Formula, Space group, System, Functional, Remark, Result
C14H22CuN4, P-1, at 1 GPa, rVV10, doubtful: the cell isn't fully relaxed, frequency of the lowest Γ-point optical mode (negative values denote imaginary frequencies) 31.61 cm^-1
NbW₂Re₄, "I4mm, no. 107", -, r2SCAN meta-GGA, -, volume per atom 16 Å3/atom
C₄H₄Br₂, "P1̄, no. 2", at the lattice parameters of C₄H₄I₂, HSE06+D3, -, calculated min. direct gap 4.203 eV
InGa₆Sb₇, "R3, no. 146", -, HSE06 hybrid DFT, -, volume per atom 30 Å3/atom
zinc blende beryllium telluride, -, +4.5% [110]/[001] shear strain, r²SCAN+SOC, -, strain energy Es 7.459 meV atom⁻¹; shear stress τ 2.346 GPa
Cd₆SeTe₅, "P3m1, no. 156", -, r2SCAN meta-GGA, -, calculated min. direct gap 0.888 eV
C₂H₆S₂, "P2₁2₁2₁, no. 19", +4.5% [100]/[010] shear strain, PBEsol+D3, -, conduction-band effective mass 1.37 m0
AgCu₈, "R3̄, no. 148", -, GGA-PBEsol, -, relative total energy (P3̄1m phase taken as zero) 0.95 meV atom⁻¹